Computed values

Task: estimate the PET-MAD-S 1.6 (machine-learned potential) result for Ag2CdGeSe2Te2 in C2, no. 5 (+1% uniaxial strain along [010], other dimensions held).
Answer: lowest optical-branch frequency at the BZ center (negative for an imaginary mode) 31.20 cm-1

Q: What does r2SCAN give for Cd2MgZn3Te6 in P1?
A: The mean electronic dielectric constant ε∞ is 7.187 and the static refractive index n(0) averaged over directions is 2.681.

Task: estimate the SCAN result for La2Ir2Ni in Immm, no. 71.
Answer: D(E) averaged from about 0.2 eV below to about 0.2 eV above EF 0.457 states/eV per atom

Q: What does r²SCAN+D3(BJ) give for HfS2 in Fd-3m?
A: The crystallographic density Dx is 5.935 g/cc, the mean nearest-neighbour distance is 2.542 angstrom, the unit-cell parameter a is 10.28 angstrom and the shortest interatomic distance involving Hf is 2.542 angstrom.
Measurements on HfS2 (hexagonal, P-3m1) find a density of 6 g/cm³.

Task: estimate the BEEF-vdW result for Ti2N in P-3m1, no. 164.
Answer: D(E) averaged from about 0.2 eV below to about 0.2 eV above EF 1.070 states/eV per atom, average Fermi velocity 2.056 10⁵ m/s, direction-averaged Drude plasma frequency 3.825 eV, ωp (basal plane) 3.662 eV, ωp ∥ c 4.133 eV and direction-averaged ρλ 8.206 10⁻¹⁶ Ω m²

Q: What does BEEF-vdW give for ordered LuTa0.5Nb0.5Se4 in P2, no. 3?
A: The E_form is -1.00 eV per atom.

Task: estimate the r2SCAN result for ScRhCuAl in F-43m, no. 216.
Answer: D(E) averaged from about 0.2 eV below to about 0.2 eV above EF 0.521 states/eV per atom, average Fermi velocity 5.604 10⁵ m/s, direction-averaged Drude plasma frequency 5.526 eV and direction-averaged ρλ 9.542 10⁻¹⁶ Ω m²

Task: estimate the WC result for ZrV3C4 in Pm-3m, no. 221 (remark: without LO-TO splitting).
Answer: highest-frequency Γ mode without LO–TO splitting 789 cm-1